According to DFT-r2SCAN, a nearest-neighbor N(S)–N(S) pair in 2H-S2W in P63/mmc, no. 194 (2H polytype, at the measured lattice, charge 0, Cs symmetry, local vibrational mode: the 5th highest of 8, shared by the defect's N and N) has an isotope shift of the harmonic wavenumber (¹⁵N in place of ¹⁴N at both of the defect's N) of -18.3 cm-1.